{"compound": "Sc3RhPd2Sn3", "space_group": "No. 189", "method": "r2SCAN meta-GGA", "field gradient Vzz (Pd) [×10²¹ V/m²]": 11.4, "field gradient's asymmetry (Pd)": 0.00, "quadrupole coupling size (Pd) [MHz]": 181, "highest NQR line (Pd) [MHz]": 54.4, "field gradient Vzz (Sn) [×10²¹ V/m²]": 8.83, "field gradient's asymmetry (Sn)": 0.36}